Calculated properties

the activated complex through which MoHCl<sub>4</sub> and SiH<sub>4</sub> exchange ligands in the gas phase to form MoH<sub>2</sub>Cl<sub>3</sub> and SiH<sub>3</sub>Cl (along the doublet reaction coordinate) was studied in ωB97X-V, where its net spin population (α − β) on the first reactant moiety equals 1.00.
the transition state of the gas-phase ligand exchange Ni(Me-amd)2 + AlH3 → NiH(Me-amd) + AlH2(Me-amd) (triplet path, step 2 of 2; Me-amd: N,N'-dimethylacetamidinate) was studied in ωB97X-D3(BJ), where its net spin population (α − β) on the first reactant moiety equals 1.82.